[r2SCAN meta-GGA] Co2 Si1 Zn1 (#225): rms electron velocity at the Fermi level = 5.61 10⁵ m/s, ωp (E ∥ a) = 4.77 eV, plasma frequency for light polarized along b = 4.77 eV, c-axis plasma energy ħω_p = 4.77 eV